Calculated properties

- amorphous HfO2 film surface with an areal OH density of 6.7/nm², reaction O-H* + Hf(MeCp)2Me2 → O-Hf(MeCp)2Me* + CH4 (Hf(MeCp)2Me2 = dimethylbis(methylcyclopentadienyl)hafnium), 1.19 nm² of surface per supercell: rev-vdW-DF2//r2SCAN+rVV10 (remark: r2SCAN+rVV10 missed its lab check on barriers; a higher saddle may lie on the way; an approximate top, which may be no true saddle; one patch of a glass that a learned potential made) transition-state energy relative to the separated reactants -0.29 eV